When indium-site silicon in wolframite indium orthoniobate (1 in 4) is calculated with r2SCAN+D3(BJ)-ATM, the ΔE_sub is 0.14 eV. We ran hybrid DFT (HSE06) on tantalum-site nickel in trigonal Ba3SrTa2O9 (P-3m1, trigonal) (1 in 4) (remark: doubtful: it includes the strain energy of another functional's geometry) and found that its ΔE_sub is 11.18 eV. When aluminum-site zinc in tetragonal Nb2Al (I4/mcm, tetragonal) (1 in 16) is calculated with MACE-MPA-0 (machine-learned potential), the ΔE_sub is 0.65 eV. We ran PET-OMat-S+D3(BJ) (machine-learned potential) on Sb substituting for P (4-fold site) in Na3Ca3AlP4 (P63mc) (1 in 16) and found that its ΔE_sub is 0.59 eV. When Pt substituting for Ir in SrLaIr (P21/m) (1 in 8) is calculated with MACE-MPA-0 (machine-learned potential), the ΔE_sub is -1.02 eV. We ran GAM on Cu substituting for Sn in Ta3Sn (Pm-3n) (1 in 8) and found that its ΔE_sub is 2.05 eV. When gallium-site cadmium in tetragonal CuGaSiSe4 (I-4, tetragonal) (1 in 5) is calculated with hybrid DFT (HSE06) (remark: doubtful: it includes the strain energy of another functional's geometry), the ΔE_sub is 1.43 eV. We ran DFT (PBEsol) on tellurium-site selenium in rhombohedral Na2SiTeO6 (R3, rhombohedral) (1 in 4) (remark: doubtful: two programs disagree under PBEsol) and found that its ΔE_sub is 1.77 eV. We ran OFR2 on bismuth-site tantalum in skippenite (Bi2Se2Te) (1 in 14) (remark: doubtful: it includes the strain energy of another functional's geometry) and found that its ΔE_sub is 0.68 eV. When As substituting for Sn in Ba2SnBiO6 (Fm-3m) (1 in 4) is calculated with hybrid DFT (HSE06) (remark: doubtful), the ΔE_sub is 0.49 eV. When Ga substituting for Ge in La4Ge2As (I-42d) (1 in 8) is calculated with DFT (PBEsol), the ΔE_sub is 0.92 eV. We ran DFT (PBEsol) on K substituting for Cs in CsRb3Cu2P2 (Pm) (1 in 4) and found that its ΔE_sub is -0.01 eV. When gallium-site tin (next to 1 In and 3 Se) in hexagonal ordered In0.5Ga0.5Se (P-6m2, hexagonal) (1 in 12) is calculated with r2SCAN+D3(BJ), the ΔE_sub is 1.41 eV. When germanium-site zinc in orthorhombic Ti5Ge2Bi (Fmmm, orthorhombic) (1 in 8) is calculated with MACE-MPA-0 (machine-learned potential), the ΔE_sub is 1.38 eV. We ran hybrid DFT (HSE06) on nitrogen-site oxygen (site 5 of 7) in monoclinic Hf3Zr3NbN7 (Cm, monoclinic) (1 in 21) and found that its ΔE_sub is -0.84 eV. When sulfur-site phosphorus (next to 4 Hg) in orthorhombic Hg3ZnS2Se2 (Pmm2, orthorhombic) (1 in 8) is calculated with DFT (PBEsol), the ΔE_sub is 1.22 eV. When sulfur-site arsenic (site 5 of 6) in trigonal Cd2Hg3ZnS6 (P3m1, trigonal) (1 in 24) is calculated with r2SCAN+D4, the ΔE_sub is 2.27 eV. When silver-site antimony (6-fold site) in tetragonal Ag5Se4 (I4/m, tetragonal) (1 in 15) is calculated with PET-OMat-S (machine-learned potential), the ΔE_sub is -0.52 eV. When sulfur-site arsenic in tetragonal AgCuHgGeS4 (I-4, tetragonal) (1 in 16) is calculated with hybrid DFT (HSE06) (remark: doubtful: it includes the strain energy of another functional's geometry), the ΔE_sub is 1.48 eV. When a substitutional phosphorus dopant in 3R graphite (carbon) (1 in 50) is calculated with r2SCAN+rVV10 (remark: doubtful: a reported test of magnetic order or of stability may not show what is said of it), the ΔE_sub is 3.48 eV. We ran r2SCAN+rVV10 on phosphorus-site tellurium in trigonal BaSrAg2P2 (P-3m1, trigonal) (1 in 8) and found that its ΔE_sub is 0.06 eV. When aluminum-site silicon in rhombohedral Al6Ge5 (R-3c, rhombohedral) (1 in 24) is calculated with DFT (LDA) (remark: doubtful: it includes the strain energy of another functional's geometry), the ΔE_sub is 1.01 eV. When selenium-site sulfur (site 2 of 2) in hexagonal niobium(IV) selenide (P63/mmc, hexagonal) (1 in 32) is calculated with MS0 (remark: doubtful: it includes the strain energy of another functional's geometry), the ΔE_sub is -0.52 eV. When tin-site antimony (site 2 of 4) in triclinic ordered Sn0.4Ge0.2Si0.4 (P1, triclinic) (1 in 12) is calculated with DFT (LDA) (remark: doubtful: it includes the strain energy of another functional's geometry), the ΔE_sub is 0.54 eV.